DFT results

Compound & System & Method & Remark & Result \\
\hline
In-Zn-O in the amorphous phase (In:Zn at. ratio 1:2) & O atom (bonded to 2 In and 2 Zn; 2.93 Å from the defect) at an O vacancy (charge +2; the missing O was bonded to 2 In and 2 Zn; nearest metals Zn at 2.2 Å, In at 2.5 Å, In at 2.6 Å, Zn at 2.7 Å and Zn at 3.1 Å) & HSE06 on r²SCAN geometries & such values missed their lab check; a learned potential made the glass & oxygen-17 quadrupolar coupling C_Q 1.84 MHz \\
In-Ga-O in the amorphous phase (In:Ga at. ratio 1:1) & O atom (bonded to 2 In and 1 Ga; 2.89 Å from the defect) at interstitial H (charge -1; as H on metal; nearest metals Ga at 1.7 Å, Ga at 2.0 Å, In at 3.1 Å, In at 3.1 Å and In at 3.3 Å) & HSE06 on r²SCAN geometries & such values missed their lab check; a learned potential made the glass; usually not the lowest form at this charge & oxygen-17 quadrupolar coupling C_Q 4.95 MHz \\
In-Ga-Zn oxide (amorphous, 1:3:6 metal atomic ratio) & O atom (bonded to 2 Ga and 1 Zn at 1.85 to 2.13 Å), defect-free, quenched sample 5 & DFT-r2SCAN & such values missed their lab check; a learned potential made the glass & oxygen-17 quadrupolar coupling C_Q 4.72 MHz; η$_Q$ 0.61 \\
Ga-Zn-O in the amorphous phase (Ga:Zn at. ratio 2:1) & O atom (bonded to 2 Ga and 1 Zn; 2.85 Å from the defect) at interstitial H (charge -1; as a hydroxyl; nearest metals Ga at 2.5 Å, Zn at 2.5 Å, Zn at 2.5 Å, Ga at 3.0 Å and Ga at 3.0 Å) & DFT-r2SCAN & such values missed their lab check; a learned potential made the glass; metals trap two of the electrons; includes a lasting rearrangement of the glass & oxygen-17 quadrupolar coupling C_Q 4.97 MHz; η$_Q$ 0.61 \\
In-Ga-O in the amorphous phase (In:Ga at. ratio 2:1) & O atom (bonded to 3 In and 1 Ga; to 2 In and 1 Ga without the defect; 3.56 Å from the defect) at interstitial H (charge -1; as a hydroxyl; nearest metals Ga at 2.5 Å, In at 2.7 Å, In at 2.8 Å, In at 3.0 Å and In at 3.1 Å) & LAK on r²SCAN geometries & such values missed their lab check; a learned potential made the glass; it may ionize in a larger cell; metals trap two of the electrons, and in HSE06 such forms are almost never as stable as charge +1; includes a lasting rearrangement of the glass & oxygen-17 quadrupolar coupling C_Q 2.89 MHz \\
In-Ga-Zn oxide (amorphous, 1:4:1 metal atomic ratio) & O atom (bonded to 1 In, 1 Ga and 1 Zn; 2.64 Å from the defect) at an O vacancy holding two H (charge 0; as two H on metals; the missing O was bonded to 1 In, 1 Ga and 2 Zn; nearest metals Zn at 1.9 Å, Zn at 2.0 Å, In at 2.2 Å, Ga at 2.3 Å and Ga at 3.6 Å) & HSE06 on r²SCAN geometries & such values missed their lab check; a learned potential made the glass; includes a lasting rearrangement of the glass & oxygen-17 quadrupolar coupling C_Q 4.15 MHz \\
Ga-Zn-O in the amorphous phase (Ga:Zn at. ratio 1:2) & O atom (bonded to 1 Ga and 3 Zn at 1.88 to 2.02 Å), defect-free, quenched sample 6 & DFT-r2SCAN & such values missed their lab check; a learned potential made the glass & oxygen-17 quadrupolar coupling C_Q 2.14 MHz; η$_Q$ 0.37 \\
amorphous In-Zn oxide (In:Zn = 5:1) & O atom (neighbours In at 2.10 Å (which has 5 O), In at 2.12 Å (5 O), In at 2.30 Å (6 O), In at 2.31 Å (5 O); 2.43 Å from the defect) at an O vacancy (charge 0; the missing O was bonded to 4 In; nearest metals In at 1.9 Å, In at 2.3 Å, In at 2.5 Å, In at 2.7 Å and Zn at 3.1 Å) & HSE06 on r²SCAN geometries & such values missed their lab check; a learned potential made the glass; it may ionize in a larger cell & oxygen-17 quadrupolar coupling C_Q 2.55 MHz; η$_Q$ 0.04 \\